DFT results

Task: estimate the HISS+SOC result for NbTaSi3C5 in P3m1, no. 156 (P = 6 GPa) (remark: doubtful: the average over energy may be far from the value at the Fermi level itself, and can even change the other way).
Answer: density of states N(E) averaged over approximately E_F ± 0.2 eV 0.235 states/eV per atom

Q: What does DFT (PBEsol) give for Ti4AuAsO2 in P-6m2?
A: The min. optical phonon freq. at Γ (imag. as negative) is 83.82 cm⁻¹, the ρ_ab (phonon-limited, 300 K) is 70.99 μΩ-cm, the phonon-limited electrical resistivity ρ_c at 300 K is 122.8 μΩ-cm, the λ is 0.463 and the mean free path l_e of conduction electrons at 300 K is 3.477 nm.